compound & case & method & remark & oxygen 1s core-level binding energy minus its mean value in the film without defects [eV] \\
\hline
low-density a-InGaZnO$_4$ model with ρ = 5.24 g·cm⁻³ & O atom (of a hydroxyl; neighbours Zn at 2.03 Å (which has 4 O), Zn at 2.05 Å (4 O), In at 2.15 Å (5 O); H at 0.969 Å; 0.97 Å from the defect) at an O vacancy holding two H (charge +2; as one H on metal and a hydroxyl; the missing O was bonded to 2 Ga and 1 Zn; nearest metals Ga at 1.8 Å, Zn at 2.0 Å, Ga at 2.7 Å, Zn at 3.1 Å and Zn at 3.6 Å) & HSE06 ΔSCF on r2SCAN geometries & a learned potential made the glass; without the cell's charged background, about 0.2 eV higher per unit of positive charge & 1.99 \\